First-principles data

r2SCAN+U run on WBaTl2F8 (P-1, #2) finished: electric field gradient V_zz at W = 23.9 ×10²¹ V/m², (V_xx − V_yy)/V_zz at the W site = 0.38
DFT-r2SCAN run on W2Ti4Ge3C3 (C2/c, #15) finished: DOS at the Fermi level = 0.48 per eV per atom